Simulation summary

- B2 YRh [Pm-3m], at 4 GPa: DFT (PBE) density of states within about 0.2 eV of the Fermi level 0.527 states/eV per atom, mean Fermi velocity 4.908 10⁵ m/s
- ordered In$_{0.75}$Ga$_{0.25}$Se [P3m1]: LDA (VWN) (remark: doubtful: the gap is so narrow that the bands may be crossed or inverted) calculated band gap 0.1 eV
- Na3V6N11 [P4bm]: hybrid DFT (HSE06) calculated band gap 1.6 eV
- Bi1 K1 Li6 O6 [R$\bar{3}$m]: HSE06@PBE calculated smallest direct gap 3.026 eV